First-principles data

Within HSE06, the (101) surface of chalcopyrite CuBSe2 [I-42d] (ending in Se over B, from the bulk band edges) is found to have a valence band maximum below the vacuum level of 5.66 eV.

Within r²SCAN, a (211) slab of Gd4Ru6O19 (gadolinium ruthenium oxide) [No. 197] (outermost layer O (out of 3 O), subsurface O) is found to have a work function Φ of 4.35 eV.

C on the O site in monoclinic strontium orthosilicate (site 4e at 0.35 0.23 0.82, in the growth that favours it most) was studied in r²SCAN with HSE06 band edges (remark: further charges may be stable), where its E_f(q = +4, EF = E_VBM) equals -5.38 eV, its E_f(q = +3, EF = E_VBM) equals -3.23 eV, its E_f(q = +2, EF = E_VBM) equals -1.36 eV, its E_f(q = +1, EF = E_VBM) equals 1.24 eV, its E_f(q = 0, EF = E_VBM) equals 3.50 eV and its E_f(q = -1, EF = E_VBM) equals 7.06 eV.

A (10-12) slab of Ca2CuZn2P3 (calcium copper zinc phosphide) [No. 194] (outermost layer a half layer of Ca, subsurface Cu (out of CuP2), 2 P (out of CuP2), Zn, a half layer of Ca and Zn) was studied in r²SCAN, where its surface energy per unit area equals 0.96 J m-2.

A (110) slab of Ni-Ta-Ga compound Ni2TaGa [No. 225] (outermost layer Ni2TaGa, subsurface Ni2TaGa) was studied in r²SCAN, where its work function Φ equals 4.54 eV.

The (001) surface of Zr3SiO8 [I-42m] (ending in 2 O over 2 Zr, from the bulk band edges) was studied in HSE06, where its E_vac − E_CBM equals 3.08 eV.

A (010) slab of Sc3RhC4 (scandium rhodium carbide) [No. 12] (outermost layer Sc, subsurface 2 C) was studied in r²SCAN, where its Sc surface-atom displacement along the outward normal, referenced to the slab center equals -0.11 Å.

A neutral vacant Ge site in Ba3GeO5 [No. 140] (Ge-rich) was studied in r²SCAN, where its energy of formation equals 9.27 eV.

Within r²SCAN, a neutral Co vacancy in V4Co2N [Fd-3m] (Co-rich) is found to have an energy of formation of 1.31 eV.

Within r²SCAN with HSE06 band edges, a monovacancy in hexagonal diamond silicon (remark: In silicon so small a cell misses the pairing of the vacancy's bonds, so +1 comes out stable, which it isn't, and in r2SCAN the levels were 0.4 eV off) is found to have a luminescence band width at 300 K for capture of an electron by the defect with charge 0 of 0.20 eV.

Li on the Cd site in Cd3BeSe4 (cadmium beryllium selenide) [No. 215] (in the growth that favours it most) was studied in r²SCAN+rVV10 with HSE06 band edges (remark: further charges may be stable), where its E_f(q = 0, EF = E_VBM) equals 0.88 eV and its E_f(q = -1, EF = E_VBM) equals 1.20 eV.

Within r²SCAN+rVV10 with HSE06 band edges, Se on Zn's site in MgZnSe2 [P-4m2] is found to have an ε(1-/2-) − Ev of 1.91 eV and an Ec − ε(1-/2-) of 1.03 eV.

Within r²SCAN with HSE06 band edges, N on the Si site in SrMgSi (strontium magnesium silicide) [No. 62] is found to have a number of unpaired electrons (q = +1) of 0.00 and a number of unpaired electrons (q = 0) of 1.

Within r²SCAN, a neutral B vacancy in Ca2Rh5B4 [Fmmm] (B-rich) is found to have an E_f (unrelaxed) of 1.87 eV and a change in total magnetization of 0.0 Bohr magnetons.

Within HSE06, N on Se's site in Cu2Al2SeS3 [C2] (remark: further charges may be stable) is found to have an ε(0/1-) − Ev of 0.51 eV and an Ec − ε(0/1-) of 2.34 eV.

Within r²SCAN, a (100) slab of K-Au-Sn compound K3AuSn4 [No. 59] (outermost layer Sn, subsurface K3AuSn2) is found to have a surface energy per unit area of 0.28 J m-2.

Interstitial O in bismuth orthoborate [No. 14] was studied in r²SCAN with HSE06 band edges (remark: further charges may be stable), where its zero-phonon line energy E_ZPL for capture of an electron by the defect with charge -1 equals 3.11 eV, its lattice relaxation energy for electron capture by the -1 charge state equals 1.47 eV, its mean energy of the phonons coupled to electron capture by a center of charge -1 equals 70 meV, its classical nonradiative multiphonon (NMP) barrier for electron capture in charge state -1 equals 0.46 eV, its PL peak position for radiative electron capture by the -1 charge state equals 1.64 eV and its luminescence band width at 300 K for capture of an electron by the defect with charge -1 equals 0.81 eV.

Within r²SCAN, the (10-10) surface of Ti6N [P-31m] (ending in 2 Ti over Ti2N) is found to have an isotropic part of the surface stress tensor (positive for tension) of 2.9 N/m.

Within HSE06, interstitial H in Hf3TiO8 [P-1] is found to have an ε(1+/0) − Ev of 3.47 eV, an Ec − ε(1+/0) of 1.20 eV, an ε(0/1-) − Ev of 4.60 eV and an Ec − ε(0/1-) of 0.06 eV.

Within r²SCAN, a dilute Nb solute in L12 TiAl3 [Pm-3m] (remark: it replaces Ti) is found to have a solution energy at the solubility limit of 0.76 eV and a volume difference relative to the pure host of 0.9 Å³ per solute atom.

Within r²SCAN with HSE06 band edges, N on the O site in KScO2 (potassium scandium oxide) [No. 166] (in the growth that favours it most) is found to have a ΔHf (EF = E_VBM + Eg/2) of 1.80 eV.

H vacancy in Li(NH3)BH4 [Pnma] (site 4c at 0.26 0.25 0.95) was studied in r²SCAN+rVV10 with HSE06 band edges, where its number of unpaired electrons (q = +1) equals 0.00, its number of unpaired electrons (q = 0) equals 1 and its number of unpaired electrons (q = -1) equals 0.00.

A (11-2) slab of ClLaO4S [No. 14] (outermost layer O, subsurface O, from the bulk band edges) was studied in HSE06, where its E_vac − E_CBM equals 2.29 eV.

Within r²SCAN with HSE06 band edges, Mg vacancy in MgCuP [Pnma] (in the growth that favours it most) is found to have an E_f(q = 0, EF = E_VBM) of 0.88 eV, an E_f(q = -1, EF = E_VBM) of 0.89 eV and an E_f(q = -2, EF = E_VBM) of 0.94 eV.